First-principles data

monoclinic ordered CaHf0.5Zr0.5Sb0.5P1.5 (Pm), ε_biax = +1% in the (001) plane | PET-MAD-S 1.6 (machine-learned potential) | energy relative to the unstrained cell 1.951 meV/atom | mean in-plane stress, positive in tension 1.364 GPa
monoclinic Ta-Nb-Pt compound Ta2Nb2Pt (Cm), +1.2% uniaxial strain parallel to [010] | SevenNet-l3i5 (machine-learned potential) | energy relative to the unstrained cell 0.719 meV/atom | uniaxial stress, positive in tension 1.057 GPa
tetragonal AlB2P2As (I-4m2), ε_biax = -1.5% in the (100) plane | PET-OMat-S (machine-learned potential) | energy relative to the unstrained cell 6.224 meV/atom | mean in-plane stress, positive in tension -4.352 GPa
ScAlN2 (R-3m), -2.4% uniaxial strain along [11-20] | r²SCAN | energy relative to the unstrained cell 7.858 meV/atom | uniaxial stress, positive in tension -10.68 GPa
trigonal ordered In0.5Ga0.5S0.25Te0.75 (P3m1), ε_biax = +3% in the (0001) plane | PET-OMAD-S+D3(BJ) (machine-learned potential) | energy relative to the unstrained cell 12.12 meV/atom | mean in-plane stress, positive in tension 2.153 GPa
monoclinic ordered MgScMo0.5W0.5O4 (C2/m), -1.5% uniaxial strain parallel to [010] | PET-OMat-S (machine-learned potential) (remark: not the ground state; doubtful: it relaxed to a cell whose proportions differ from the given one's by over 8%) | energy relative to the unstrained cell 1.723 meV/atom | uniaxial stress, positive in tension -2.803 GPa
orthorhombic strontium cadmium oxide Sr2CdO3 (Imm2), ε_biax = +2.4% in the (001) plane | SevenNet-l3i5 (machine-learned potential) | energy relative to the unstrained cell 9.536 meV/atom | mean in-plane stress, positive in tension 3.751 GPa
trigonal SnGeSi (P-3m1), shear strain of +3.6% between the [11-20] and [1-100] directions | HSE06 | energy relative to the unstrained cell 4.896 meV/atom | shear stress 1.689 GPa
ilmenite-type MgGeO3, -3% uniaxial strain parallel to [0001] | rigid-ion Morse (force field) | energy relative to the unstrained cell 7.849 meV/atom | uniaxial stress, positive in tension -8.477 GPa
orthorhombic lanthanum tantalum oxide LaTaO4 (Cmc2_1), ε_biax = -3% in the (100) plane | r2SCAN+SOC | energy relative to the unstrained cell 17.88 meV/atom | mean in-plane stress, positive in tension -7.225 GPa
orthorhombic barium yttrium copper sulfide BaYCuS3 (Cmcm), shear strain of +2.25% between the [001] and [010] directions | r2SCAN+D3(BJ) | energy relative to the unstrained cell 0.579 meV/atom | shear stress 0.367 GPa
monoclinic HfMo2O8 (C2/c), ε_biax = +2% in the (001) plane, all other strains zero | PBEsol | energy relative to the unstrained cell 7.857 meV/atom | mean in-plane stress, positive in tension 4.681 GPa
monoclinic strontium lead telluride SrPb5Te6 (C2/m), ε_biax = +1.5% in the (010) plane | PET-MAD-S 1.6 (machine-learned potential) | energy relative to the unstrained cell 3.470 meV/atom | mean in-plane stress, positive in tension 1.009 GPa
trigonal ordered ZnS0.8Te0.2 (P3m1), -1% uniaxial strain parallel to [1-100] | Stillinger-Weber (force field) | energy relative to the unstrained cell 0.841 meV/atom | uniaxial stress, positive in tension -1.228 GPa
BaCu2HfS4 (I222), +1.2% uniaxial strain along [100] | r²SCAN | energy relative to the unstrained cell 0.716 meV/atom | uniaxial stress, positive in tension 0.797 GPa
orthorhombic ordered In0.8Ga0.2Sb (Imm2), ε_biax = +1.2% in the (001) plane | PET-OMAD-S (machine-learned potential) | energy relative to the unstrained cell 1.623 meV/atom | mean in-plane stress, positive in tension 0.652 GPa
monoclinic La3NOS2 (C2/m), shear strain of +0.75% between the [100] and [010] directions | SevenNet-l3i5+D3(BJ) (machine-learned potential) | energy relative to the unstrained cell 0.126 meV/atom | shear stress 0.247 GPa
SnPb3STeSe2 (Pmm2), +1% uniaxial strain along [100] | r²SCAN | energy relative to the unstrained cell 0.537 meV/atom | uniaxial stress, positive in tension 0.546 GPa
trigonal ordered AlAs0.25Sb0.75 (P3m1), +1.5% uniaxial strain parallel to [0001] | PET-OMat-S (machine-learned potential) | energy relative to the unstrained cell 2.155 meV/atom | uniaxial stress, positive in tension 1.565 GPa
AlZn3 (R-3m), +3% biaxial strain in the (0001) plane | PET-OMat-S (machine-learned potential) | energy relative to the unstrained cell 0.932 meV/atom | mean in-plane stress, positive in tension 0.863 GPa
α-AgAlO2, ε_biax = +1.5% in the (10-10) plane, all other strains zero | PBEsol | energy relative to the unstrained cell 6.486 meV/atom | mean in-plane stress, positive in tension 6.487 GPa
tetragonal ordered Sc2Hf0.5Ti0.5In3 (I4/mmm), ε_biax = +0.75% in the (001) plane | HSE06 (remark: doubtful) | energy relative to the unstrained cell 1.167 meV/atom | mean in-plane stress, positive in tension 1.114 GPa
orthorhombic zinc vanadium oxide ZnV2O6 (Amm2), ε_biax = +2% in the (001) plane | MACE-MPA-0 (machine-learned potential) | energy relative to the unstrained cell 5.932 meV/atom | mean in-plane stress, positive in tension 2.947 GPa
YScInN3 (P3m1), -2.25% biaxial strain in the (10-10) plane | PET-MAD-S 1.6 (machine-learned potential) | energy relative to the unstrained cell 15.66 meV/atom | mean in-plane stress, positive in tension -9.100 GPa
orthorhombic ordered Sc0.75In0.25N (Cmmm), ε_biax = +3% in the (001) plane | PBEsol | energy relative to the unstrained cell 27.26 meV/atom | mean in-plane stress, positive in tension 12.18 GPa
NaLuRuH6 (F-43m), +2.25% shear strain between [110] and [001] | AM05 | energy relative to the unstrained cell 0.736 meV/atom | shear stress 1.157 GPa
rutile SnO2, ε_biax = +2.4% in the (110) plane | PBEsol+D3 | energy relative to the unstrained cell 21.13 meV/atom | mean in-plane stress, positive in tension 11.15 GPa
orthorhombic ordered K0.5Na0.5Mg0.25Zn0.75P (Fmm2), +3% uniaxial deformation along [100], cell otherwise fixed | PBEsol+U | energy relative to the unstrained cell 4.696 meV/atom | uniaxial stress, positive in tension 2.496 GPa
tetragonal ordered In0.5Ga0.5N (I-42d), ε_biax = +1% in the (001) plane | CHGNet 0.3.0 (machine-learned potential) | energy relative to the unstrained cell 0.750 meV/atom | mean in-plane stress, positive in tension 0.869 GPa
NbIrCo2 (P4/mmm), +1.6% biaxial strain in the (110) plane, other dimensions held | PET-OMat-S (machine-learned potential) | energy relative to the unstrained cell 11.60 meV/atom | mean in-plane stress, positive in tension 8.511 GPa
trigonal GaAl3N3As (P3m1), ε_biax = -2.4% in the (0001) plane | PBEsol (remark: doubtful) | energy relative to the unstrained cell 10.30 meV/atom
orthorhombic Zr3SiSe (Cmcm), ε_biax = +2.4% in the (001) plane | MACE-MPA-0 (machine-learned potential) | energy relative to the unstrained cell 9.185 meV/atom | mean in-plane stress, positive in tension 2.769 GPa